WC predicts that Y2Cu3AlGa (space group Cm) (remark: doubtful: it includes the strain energy of another functional's geometry) has a ΔE_f of -0.40 eV per atom.

SCAN+rVV10 gives GaMoO₄F(100) surface (space group #129) (16.9 Å thin film) a calculated band-gap energy of 3.37 eV.